PBEsol predicts that Al2AsSb in P4/mmm (at 4 GPa) has a lowest zone-center optical phonon frequency (negative if imaginary) of -56.95 cm⁻¹.
LDA predicts that a 2D sheet of WS2 (tungsten disulphide) (-1.5% biaxial strain in its plane) has a lowest zone-center optical phonon frequency (negative if imaginary) of 301.7 cm⁻¹.